Q: What does r²SCAN+rVV10 give for monoclinic Mg2Si2PSb3 in C2?
A: The conduction-band effective mass is 0.30 m_0.

Task: estimate the SOGGA result for rhombohedral ordered Mg0.5Cd0.5O in R3m.
Answer: conduction-band effective mass 0.17 m_0

Task: estimate the LDA result for K2Li4BiAs in Pmm2 (remark: doubtful: the gap is so narrow that the bands may be inverted).
Answer: conduction-band effective mass 0.12 m_0

Q: What does LDA give for CdZn2S3 in P3m1 (+0.8% biaxial strain in the (11-20) plane)?
A: The conduction-band effective mass is 0.15 m_0.